Computed values

BaAu3In [Cmcm]
functional: r2SCAN
R at λ = 450 nm: 55 %
R at λ = 550 nm: 70 %
R at λ = 633 nm: 67 %
R at λ = 650 nm: 66 %

Mg6AuGa [I4/mmm]
functional: r2SCAN
R at λ = 450 nm: 83 %
R at λ = 550 nm: 84 %
R at λ = 633 nm: 85 %
R at λ = 650 nm: 85 %

Y5Te [P4/mmm]
functional: r2SCAN
R at λ = 450 nm: 46 %
R at λ = 550 nm: 46 %
R at λ = 633 nm: 47 %
R at λ = 650 nm: 48 %

MnPt2Cu [P4/mmm]
functional: r2SCAN
R at λ = 450 nm: 60 %
R at λ = 550 nm: 56 %
R at λ = 633 nm: 56 %
R at λ = 650 nm: 56 %

Zr2VMn3 [R-3m]
functional: r2SCAN
R at λ = 450 nm: 55 %
R at λ = 550 nm: 53 %
R at λ = 633 nm: 53 %
R at λ = 650 nm: 53 %

NiPtGa [P63/mmc]
functional: r2SCAN
R at λ = 450 nm: 52 %
R at λ = 550 nm: 58 %
R at λ = 633 nm: 57 %
R at λ = 650 nm: 57 %

Pd8Zn3P2 [Cmmm]
functional: r2SCAN
R at λ = 450 nm: 47 %
R at λ = 550 nm: 56 %
R at λ = 633 nm: 61 %
R at λ = 650 nm: 61 %

MoMn2 [Fd-3m]
functional: r2SCAN
R at λ = 450 nm: 58 %
R at λ = 550 nm: 58 %
R at λ = 633 nm: 59 %
R at λ = 650 nm: 59 %

FeZnAl2 [P4/mmm]
functional: r2SCAN
R at λ = 450 nm: 57 %
R at λ = 550 nm: 55 %
R at λ = 633 nm: 58 %
R at λ = 650 nm: 58 %

EuRu2GeAs [I4mm]
functional: r2SCAN
R at λ = 450 nm: 42 %
R at λ = 550 nm: 43 %
R at λ = 633 nm: 44 %
R at λ = 650 nm: 43 %

Ca2Pd2Pt2As3 [I-4m2]
functional: r2SCAN
R at λ = 450 nm: 44 %
R at λ = 550 nm: 45 %
R at λ = 633 nm: 49 %
R at λ = 650 nm: 49 %

Ta2NiB2 [Immm]
functional: r2SCAN
R at λ = 450 nm: 45 %
R at λ = 550 nm: 46 %
R at λ = 633 nm: 50 %
R at λ = 650 nm: 50 %

Y3NiSn7 [Amm2]
functional: r2SCAN
R at λ = 450 nm: 60 %
R at λ = 550 nm: 60 %
R at λ = 633 nm: 62 %
R at λ = 650 nm: 62 %

Y2CuIn [P4/mmm]
functional: r2SCAN
R at λ = 450 nm: 50 %
R at λ = 550 nm: 49 %
R at λ = 633 nm: 51 %
R at λ = 650 nm: 52 %

ScAlGe2 [P4/mmm]
functional: r2SCAN
R at λ = 450 nm: 64 %
R at λ = 550 nm: 67 %
R at λ = 633 nm: 70 %
R at λ = 650 nm: 71 %

Pd5Pt [Cmmm]
functional: r2SCAN
R at λ = 450 nm: 69 %
R at λ = 550 nm: 72 %
R at λ = 633 nm: 75 %
R at λ = 650 nm: 76 %

Au2AsP2 [C2/m]
functional: r2SCAN
R at λ = 450 nm: 46 %
R at λ = 550 nm: 47 %
R at λ = 633 nm: 46 %
R at λ = 650 nm: 47 %

Sr3PdGa3Ge2 [P-62m]
functional: r2SCAN
R at λ = 450 nm: 48 %
R at λ = 550 nm: 58 %
R at λ = 633 nm: 57 %
R at λ = 650 nm: 56 %

RuRh2Pt [I-4m2]
functional: r2SCAN
R at λ = 450 nm: 77 %
R at λ = 550 nm: 78 %
R at λ = 633 nm: 78 %
R at λ = 650 nm: 79 %

Mg3RhIn3 [P6_3/mmc]
functional: r2SCAN
R at λ = 450 nm: 68 %
R at λ = 550 nm: 63 %
R at λ = 633 nm: 65 %
R at λ = 650 nm: 66 %

Pt8In2Bi [P4/mmm]
functional: r2SCAN
R at λ = 450 nm: 64 %
R at λ = 550 nm: 67 %
R at λ = 633 nm: 69 %
R at λ = 650 nm: 68 %

Sc6Sb2P [P-62m]
functional: r2SCAN
R at λ = 450 nm: 38 %
R at λ = 550 nm: 40 %
R at λ = 633 nm: 49 %
R at λ = 650 nm: 49 %

HfGa [I4_1/amd]
functional: r2SCAN
R at λ = 450 nm: 41 %
R at λ = 550 nm: 41 %
R at λ = 633 nm: 49 %
R at λ = 650 nm: 49 %

CaZrAu2Ga2 [P-6m2]
functional: r2SCAN
R at λ = 450 nm: 50 %
R at λ = 550 nm: 48 %
R at λ = 633 nm: 48 %
R at λ = 650 nm: 48 %

Sc8Sb3PTe4 [R-3m]
functional: r2SCAN
R at λ = 450 nm: 35 %
R at λ = 550 nm: 34 %
R at λ = 633 nm: 35 %
R at λ = 650 nm: 35 %

HoNiAl [P-62m]
functional: r2SCAN
R at λ = 450 nm: 54 %
R at λ = 550 nm: 55 %
R at λ = 633 nm: 51 %
R at λ = 650 nm: 49 %

LaNiCuGaSn [P4/nmm]
functional: r2SCAN
R at λ = 450 nm: 44 %
R at λ = 550 nm: 45 %
R at λ = 633 nm: 53 %
R at λ = 650 nm: 55 %

Rb2Al2SnSi [P4mm]
functional: r2SCAN
R at λ = 450 nm: 49 %
R at λ = 550 nm: 43 %
R at λ = 633 nm: 38 %
R at λ = 650 nm: 37 %

CaSn2Bi2 [R-3m]
functional: r2SCAN+rVV10
R at λ = 450 nm: 67 %
R at λ = 550 nm: 62 %
R at λ = 633 nm: 58 %
R at λ = 650 nm: 58 %

SrMg5In6 [Cmmm]
functional: r2SCAN
R at λ = 450 nm: 74 %
R at λ = 550 nm: 76 %
R at λ = 633 nm: 80 %
R at λ = 650 nm: 80 %

Sr2Pt3 [Immm]
functional: r2SCAN
R at λ = 450 nm: 42 %
R at λ = 550 nm: 40 %
R at λ = 633 nm: 45 %
R at λ = 650 nm: 46 %

InNb4S8 [F-43m]
functional: r2SCAN
R at λ = 450 nm: 37 %
R at λ = 550 nm: 35 %
R at λ = 633 nm: 32 %
R at λ = 650 nm: 31 %